DFT results

Compound	Symmetry	Case	Functional	Remark	Defect formation enthalpy ΔH_f [eV]
monoclinic Sr₂Pt₂GaAl	C2/c	neutral aluminum interstitial, 24-atom cell, μ_i = μ_i(pure element)	PET-OMat-S (machine-learned potential)	-	1.58
cubic TiPdCuIn	F4̄3m	neutral titanium antisite on the copper site, 32-atom cell, μ_i = μ_i(pure element)	GGA-PBEsol	-	0.14
trigonal InGaAl₄As₆	P3m1	neutral missing arsenic atom (site 3 of 6), 48-atom cell, μ_i = μ_i(pure element)	r2SCAN+D3(BJ)	-	4.43
tetragonal NbCuAl₂	P4/mmm	neutral missing copper atom, 32-atom cell, μ_i = μ_i(pure element)	PET-OMAD-S (machine-learned potential)	-	1.54
Ta3W	R-3m	neutral Ta vacancy, 32-atom cell, W-rich	GGA-PBEsol	-	3.38
Y2Pd2Ga3	C2/m	neutral Ga vacancy (6-fold site), 28-atom cell, from the pure elements	PET-OMat-S (machine-learned potential)	-	1.62
CaFe2Ni3	P6/mmm	neutral Ni vacancy, 36-atom cell, from the pure elements	SevenNet-0 (machine-learned potential)	-	1.80
Ni4AuAgIn6	P2/m	neutral Ni vacancy (site 2 of 4), 36-atom cell, from the pure elements	HSE	doubtful: it includes the strain energy of another functional's geometry	0.96
Cs2AsBr5	I4mm	neutral Cs vacancy, 32-atom cell, from the pure elements	r²SCAN	-	4.99
CsLiI2	P4/nmm	neutral I interstitial, 64-atom cell, from the pure elements	PBEsol+D3(BJ)	doubtful: it includes the strain energy of another functional's geometry	0.25
hexagonal TiVInC	P6₃mc	neutral missing carbon atom, 32-atom cell, μ_i = μ_i(pure element)	r²SCAN	doubtful: the cells may be in different spin or electronic states, so their differences needn't come from the stated change	3.16
HfZrCGe	P-6m2	neutral Zr-on-Ge antisite (next to 6 Hf), 32-atom cell, from the pure elements	r2SCAN+SOC	doubtful: it includes the strain energy of another functional's geometry	2.43
PtAu15	P-6m2	neutral Pt-on-Au antisite (site 5 of 5), 32-atom cell, Pt-rich	HSE	doubtful: it includes the strain energy of another functional's geometry	0.08
Hf2TaSe6	-	neutral Se vacancy in a sheet, 36-atom cell, from the pure elements	vdW-DF2	doubtful: it includes the strain energy of another functional's geometry	2.45
LaNi6Ge4	P-6m2	neutral N interstitial, 33-atom cell, from the pure elements	r²SCAN	-	1.46
MnS₂	-	neutral missing manganese atom in a sheet, 36-atom supercell, Mn-rich conditions	DFT-LDA	doubtful: it includes the strain energy of another functional's geometry	4.23
monoclinic Sb₃O₄Cl	P2/c	neutral missing chlorine atom, 32-atom cell, μ_i = μ_i(pure element)	r²SCAN	-	3.35
Cs4Au3Ag	Pmm2	neutral Cs vacancy (next to 7 Au), 32-atom cell, from the pure elements	AM05	doubtful: it includes the strain energy of another functional's geometry	2.06
VZn3Ga3	R-3m	neutral V vacancy, 28-atom cell, from the pure elements	PET-OMat-S (machine-learned potential)	-	2.02
AgI	P63mc	neutral Ag vacancy (site 2 of 2), 32-atom cell, I-rich	rVV10	-	-0.25
orthorhombic La₃Pd	Cmcm	neutral missing lanthanum atom (14-fold site), 24-atom supercell, Pd-rich conditions	DFT-LDA	doubtful: it includes the strain energy of another functional's geometry	1.67
YAu6Al	C2/m	neutral Au-on-Y antisite, 32-atom cell, from the pure elements	r²SCAN	-	3.10
monoclinic Cu₂HgSnS₂Te₂	C2	neutral missing mercury atom, 32-atom cell, μ_i = μ_i(pure element)	SevenNet-0 (machine-learned potential)	-	0.61
tetragonal Ta₂FeIr₂NiZn₂	P4̄m2	neutral zinc antisite on the tantalum site, 32-atom cell, μ_i = μ_i(pure element)	r²SCAN	doubtful: it includes the strain energy of another functional's geometry	0.09
Cu2PtC6N8H6	P-3m1	neutral C-on-Cu antisite, 69-atom cell, from the pure elements	SevenNet-0 (machine-learned potential)	doubtful: it includes the strain energy of another functional's geometry	7.95
hexagonal Ti₃Rh₂In₃	P6̄2m	neutral titanium antisite on the indium site, 24-atom cell, μ_i = μ_i(pure element)	r²SCAN	-	0.86
tetragonal La₂RuIrP₂O₂	P4̄m2	neutral interstitial nitrogen atom, 32-atom cell, μ_i = μ_i(pure element)	r²SCAN	-	0.27
triclinic Ca₃Cu₈Ga₃	P1̄	neutral missing calcium atom (4-fold site), 28-atom cell, μ_i = μ_i(pure element)	GGA-PBEsol	-	2.87
tavorite LiFeSO₄F	P1̄	neutral missing sulfur atom, 32-atom cell, μ_i = μ_i(pure element)	r²SCAN	doubtful	5.58
hexagonal Mg₃AlB₈	P6/mmm	neutral missing aluminum atom, 48-atom cell, μ_i = μ_i(pure element)	GGA-PBEsol	-	2.36
rhombohedral Y₅C	R3̄m	neutral missing yttrium atom (site 3 of 3), 24-atom supercell, Y-rich conditions	BEEF-vdW	doubtful: it includes the strain energy of another functional's geometry	2.11
GaAlS3	R32	neutral S vacancy (site 1 of 2), 70-atom cell, from the pure elements	r²SCAN	-	2.57